DFT results

r2SCAN+rVV10 predicts that Hf₀.₅Zr₀.₅O₂ in the tetragonal P42/nmc phase (clamped to the polar phase's (101) plane at +3% biaxial strain, in its own lowest orientation, one quasi-random Hf16Zr16O64 cell) (remark: the tetragonal cell is distorted, and is tetragonal only on average) has a theoretical density of 8.132 g/cc and an effective frequency of the polar lattice vibrations of 272 cm-1.